Computed values

gas-phase reaction WOCl4 + HF → WOFCl3 + HCl; CCSD(T)//PBE0-D3(BJ); enthalpy of reaction at 298 K: -18.0 kJ/mol
a-InGaZnO4 at a low density of 5.24 g/cm³, In atom (neighbours O at 2.06, 2.07, 2.09 and 2.30 Å; H at 1.80 Å; nearest metal Zn at 2.98 Å; 1.8 Å from the defect) at an O vacancy holding one H (charge +1; as H on metal; the missing O was bonded to 2 In and 2 Zn; nearest metals In at 2.0 Å, Zn at 2.2 Å, In at 2.2 Å, Zn at 2.3 Å and Ga at 3.4 Å); HSE06 ΔSCF on r2SCAN geometries (remark: not checked against measurements; a learned potential made the glass; without the cell's charged background, about 0.2 eV higher per unit of positive charge); ΔBE(In 3d) relative to the In mean in the defect-free film: -0.07 eV
tetragonal BaTiO3 in P4mm, N on O's site, on the 2c site with 2 Ti neighbours at a mean 1.99 Å; HSE06 (remark: the perfect host is probably unstable at 0 K; a charge may not be stable; the host's gap is unsure; not checked against measurements); ε(+4/+3) − E_v: 1.15 eV; E_c − ε(+4/+3): 2.22 eV; ε(+3/+2) − E_v: 1.38 eV; E_c − ε(+3/+2): 1.99 eV
cubic yttrium(III) oxide, yttrium-site calcium, Wyckoff 8a site, 6-fold coordinated by O, mean neighbour distance 2.28 Å; HSE06 (remark: a charge may not be stable; a lower state may be missing; a further charge may be stable; not checked against measurements); maximum stable charge state, q_max: 2 e
gas-phase reaction SiH2Br2 + HF → SiH2FBr + HBr; transition-state theory on ωB97M-V//PBE0-D3(BJ) (remark: not checked against measurements; the barrier from the reactants' complex may be much higher); log10(k′/s⁻¹), with k′ the pseudo-first-order rate constant at 100 Pa co-reactant and 200 °C: -7.6; log10(k′/s⁻¹), with k′ the pseudo-first-order rate constant at 100 Pa co-reactant and 300 °C: -5.7; log10(k′/s⁻¹), with k′ the pseudo-first-order rate constant at 100 Pa co-reactant and 400 °C: -4.4
4H-carborundum, interstitial carbon paired with silicon-site titanium, 4H polytype, charge state +2, point group Cs; RPBE at r2SCAN's lattice; d(C–C) at the defect: 1.288 Å
Zn at the (10-11)[1-210] symmetric tilt grain boundary in hcp Ru, 1.52 solute atoms per nm²; PBEsol (remark: the same calculation in r2SCAN missed its lab check); strongest-binding-site segregation energy, relative to the most stable site in bulk Ru (negative if bound): -0.56 eV
atomic I adsorbed on Si-terminated CoSi2(111); detailed balance with unit sticking on RPBE//rev-vdW-DF2 (remark: the same calculation in rev-vdW-DF2 missed its lab check on binding energies); common logarithm of the desorption rate coefficient k_des in s⁻¹ at 200 °C: -6.6; common logarithm of the desorption rate coefficient k_des in s⁻¹ at 300 °C: -3.1; common logarithm of the desorption rate coefficient k_des in s⁻¹ at 400 °C: -0.6
polar orthorhombic (Pca21) ZrO2 with La on 12.5% of the cation sites and compensating vacancies on 3.12% of the O sites, with the dopants clustered on neighbouring sites, stress-free, Zr28La4O62 cell; r2SCAN+rVV10 (remark: the polar phase is strongly distorted); effective coordination number of lanthanum: 6.8; average bond distance of La to its bonded neighbors: 2.405 Å; effective coordination number of zirconium: 6.4; average bond distance of Zr to its bonded neighbors: 2.141 Å; effective coordination number of oxygen: 3.2; average bond distance of O to its bonded neighbors: 2.156 Å
the gas-phase dissociative ionization e⁻ + CoCl2(C2H4) → CoCl2⁺ + C2H4 + 2 e⁻; CCSD(T)//ωB97X-D3(BJ) (remark: not checked against measurements); reaction threshold energy from thermochemistry at 0 K: 11.19 eV
diamond cubic elemental silicon, substitutional iridium, lowest-energy configuration for each charge state; HSE06; V_rel (q = 0): -3.0 Å3; slope of the defect formation energy versus biaxial strain in the (001) plane (tensile positive) for charge state 0: 23 meV/%; minimum ∂E_form/∂ε over orientations, uniaxial tension along [110] with lateral relaxation, charge state 0: -16 meV/%; highest slope of formation energy vs. tensile strain among defect orientations, uniaxial stress along [110], charge 0: 38 meV/%
bare Cu(111) slab, I atom (bonded to Hf, and to Cu of the surface; one of 2 alike) of intact adsorbed HfI4, adsorption density 1.14 nm⁻²; r2SCAN on r2SCAN+rVV10 geometries; Bader atomic charge q(I) in the electronic ground state: -0.48 e; final-state Bader charge of I, including the core-hole charge: 0.00 e; change in adsorbate Bader electron population from the ground state to the core-hole state (overestimates electron transfer): 0.73
t-phase Hf0.25Zr0.75O2 (space group P42/nmc) with 6.25 cation% Ge, unstressed, disorder represented by a single Zr23Hf7Ge2O64 quasirandom cell; HSE06 (remark: not checked against measurements; the cell is held, and may deform if free); tr(ε_∞)/3: 4.61
the aqueous reaction HCl + SiF(NH2)2(NHSiH3) → SiH3(NH2) + SiFCl(NH2)2, undissociated molecules at 1 mol/L in pure water, no explicit solvent; ωB97M-V/C-PCM//B3LYP-D4 (remark: checked against only a few measurements); Δ_rG(25 °C): -30.9 kJ/mol
electron-impact fragmentation of AlH2(PH3) gas into the cation AlH(PH3)⁺ and the atomic anion H⁻; CCSD(T)//ωB97X-D3(BJ) (remark: not checked against measurements); reaction threshold energy from thermochemistry at 0 K: 8.64 eV
amorphous SiOₓ with x = 1.5 (modelled as Si44O66), reaction Si-O + H2O → Si-OH + H-O of one molecule with one Si-O bond, at one 1.6 Å bond picked as typical, with the attacked Si bonded to 4 O, and the leaving O to 2 Si at an angle of 156° to the bond; r2SCAN+rVV10 (remark: the glass is a bond-switching model; the attacked bond doesn't fully break); ZPE-corrected minus uncorrected reaction energy (both measured from the free gas and the empty glass): 0.13 eV
parallel bilayer of MoS2 with its upper layer shifted 1/6 of the cell's long diagonal from AbA AbA stacking, under a vertical pressure of 8 GPa, sites lettered from the bottom, anions in capitals, AbA BcB is at 1/3; r2SCAN+rVV10 (remark: not checked against measurements); H − H(AbA BcB): 182.31 meV per unit cell; van der Waals gap (distance between facing atomic planes): 2.905 Å; electrostatic potential offset between vacuum plateaus (top minus bottom): -29.9 mV
reaction MoCl2Br2(g) + e⁻ → MoClBr2⁺(g) + Cl(g) + 2e⁻; ωB97M-V//ωB97X-D3(BJ) (remark: not checked against measurements); reaction threshold energy from thermochemistry at 0 K: 12.24 eV
non-crystalline Ga2O3, O atom (neighbours Ga at 1.95 Å (which has 3 O), Ga at 1.97 Å (5 O), Ga at 2.00 Å (4 O), Ga at 2.10 Å (5 O); 2.22 Å from the defect) at an O vacancy (charge 0; the missing O was bonded to 3 Ga; nearest metals Ga at 1.6 Å, Ga at 1.6 Å, Ga at 1.9 Å, Ga at 3.4 Å and Ga at 3.5 Å), convolved with a 1 eV broadening function, energies calibrated on the observed peak of ZnO; r2SCAN with half a core hole (remark: such values missed their lab check; a learned potential made the glass); O K-edge NEXAFS peak position (5th of 5): 541.5 eV
zinc-blende indium(III) antimonide, antimony-site oxygen; r2SCAN+rVV10 (remark: this charge state isn't settled); Bader charge on O for defect charge state q = +1: -1.24 e
amorphous mixed oxide of indium, gallium and zinc in the atomic proportions 2:1:1, O atom (neighbours In at 2.05 Å (which has 5 O), In at 2.09 Å (6 O), In at 2.29 Å (4 O); 2.26 Å from the defect) at an O vacancy holding one H (charge -1; as H on metal; the missing O was bonded to 3 In and 1 Zn; nearest metals Ga at 1.6 Å, In at 1.7 Å, In at 2.4 Å, Zn at 3.0 Å and In at 3.6 Å); r2SCAN (remark: such values missed their lab check; a learned potential made the glass; metals trap two of the electrons, and in HSE06 such forms are almost never as stable as charge +1); C_Q(¹⁷O): 5.58 MHz; η_Q: 0.60
Ca-alloyed BaTiO3 perovskite with 7 Ca on the Ba sublattice per 8 formula units, one quasi-random cell, stress-free, space group Pm; r2SCAN+rVV10 (remark: not checked against measurements); Ba effective coordination number: 11.8; maximum atomic displacement of Ba relative to its ideal position: 0.08 Å; average length of the bonds to titanium: 1.937 Å; smallest nearest-neighbor distance around Ti: 1.828 Å; Ti effective coordination number: 5.5; maximum atomic displacement of Ti relative to its ideal position: 0.20 Å
organosilicate glass (SiCOH) with CH3/Si = 2/3 (Si27C18O45H54 model), reaction Si-O + CH3OH → Si-OCH3 + H-O of one molecule with one Si-O bond, attack on Si bonded to 4 O, cleaving one typical 1.62 Å bond to O that bridges 2 Si at 139°; transition-state theory on r2SCAN+rVV10 (remark: not checked against measurements; the glass is a bond-switching model; no tunnelling or back reaction); log₁₀(k_0/s⁻¹) at 25 °C, with the zero-point term absorbed into the prefactor k_0: 13.3; log10 of the rate constant in s⁻¹ from the pre-reaction complex at 400 °C: -1.3; base-10 logarithm of the per-bond reaction rate in s⁻¹ under equilibrium with the gas phase (p = 1 bar, T = 400 °C): -5.7; log₁₀(k_0/s⁻¹) at 400 °C, with the zero-point term absorbed into the prefactor k_0: 12.3; log10 of the rate constant in s⁻¹ from the pre-reaction complex at 900 °C: 4.2; base-10 logarithm of the per-bond reaction rate in s⁻¹ under equilibrium with the gas phase (p = 1 bar, T = 900 °C): -1.4
adsorbed SiFI3 on Si-terminated NiSi2(111); detailed balance with unit sticking on optB88-vdW//rev-vdW-DF2 (remark: the same calculation in rev-vdW-DF2 missed its lab check on binding energies); common logarithm of the desorption rate coefficient k_des in s⁻¹ at 200 °C: 9.4; common logarithm of the desorption rate coefficient k_des in s⁻¹ at 300 °C: 10.7; common logarithm of the desorption rate coefficient k_des in s⁻¹ at 400 °C: 11.6
δ-ZnCl2(100), reaction Zn* + 2 Cl* + 2 C2H6(g) → Zn vacancy + Zn(C2H5)2(g) + 2 HCl(g) at a top Zn atom (originally bonded to 4 Cl), 1.82 nm² cell; rev-vdW-DF2//r2SCAN+rVV10 (remark: r2SCAN+rVV10 missed its lab check on which materials etch); net reaction energy per atom removed: 5.33 eV
the gas-phase dissociative electron attachment e⁻ + FeCl(CO)2 → Fe(CO)2⁻ + Cl; r2SCAN-D4//ωB97X-D3(BJ) (remark: not checked against measurements; a ground state's spin is unsure); reaction threshold energy from thermochemistry at 0 K: 3.15 eV
the Σ33 (714)[11-2] symmetric tilt grain boundary in bcc W; LAK + Landauer transport (remark: the same calculation in r2SCAN missed its lab check); area-normalized resistance: 1.62 fΩ m²; electron reflection coefficient R (mean): 54.3 %; ballistic Landauer conductance per unit area: 0.3363 ×10¹⁵ S/m²
TiTaN2 in I41/amd, Ni migration by the vacancy mechanism, an ordered alloy, on N's site, paired with a vacancy of N; PBEsol on r2SCAN geometries (remark: the same calculation in r2SCAN missed its lab check; diffusion in real samples may be far faster); E_a for diffusion, equilibrium c_v, vs. N2: 4.82 eV
cyclo[CCHCHCHCHCH]* → cyclo[CCCHCHCHCH]* + H* on Ir(211); harmonic transition-state theory on r2SCAN+rVV10//rev-vdW-DF2 (remark: the same calculation in rev-vdW-DF2 missed its lab check on barriers); log10(k_f/s⁻¹) at 200 °C: 3.3; log10(k_f/s⁻¹) at 300 °C: 5.1; log10(k_f/s⁻¹) at 400 °C: 6.3; log10 of the site-normalized backward rate constant in s⁻¹ at unit coverages, 300 °C: 4.4
Nb(110) with 7.3 F/nm² on the terrace, etch step *NbO + *F → NbOF(g) (the Nb is an adatom, and takes F from the terrace), 1.23 nm² surface cell; r2SCAN+rVV10 (remark: not checked against measurements); ΔE_rxn before desorption of the products: 0.15 eV; reaction energy to the adsorbed product in its lowest form found: -0.21 eV
monoclinic HfO2(010) between W(110) electrodes with 5.6 more O per nm², O atom (bonded to 1 Al at 1.89 Å, 1 W at 2.01 Å and 1 Hf at 2.09 Å; bonded to the added Al; 2.0 Å into the monoclinic HfO2(010) from the electrode's outer plane) at Al on Hf's site (3.0 Å into the monoclinic HfO2(010) from the electrode's outer plane) in a stack; r2SCAN ΔSCF (remark: atoms' shifts narrowly missed their lab check; one small model of the interface; the shift's zero is unsure by a few tenths of an eV); O 1s core-level binding-energy shift ΔE_B from the mean peak position 3 to 5.5 Å from the metal in monoclinic HfO2(010) with the defect absent: -0.96 eV
pair of bare Cu(111) and, as its reference, amorphous SiO2 with 4.1 OH/nm², initial uptake of HfCl4 after the inhibitor acetic acid (100 Pa; a layer with a one-molecule gap in each cell wherever it stays), at 10 Pa precursor; transition-state theory on optB88-vdW//r2SCAN+rVV10 (no better than guessing on published processes) (remark: r2SCAN+rVV10 missed its lab check on sticking probabilities; first steps on ideal surfaces, not a film's selectivity; one patch of a glass that a learned potential made; the slab has a lower form; this approach missed its lab check on selectivity; uptake on Cu(111) is rough; uptake on SiO2 may be too low); log10 of the ratio of the uptake rate on Cu(111) to that on SiO2 at 150 °C: 0.0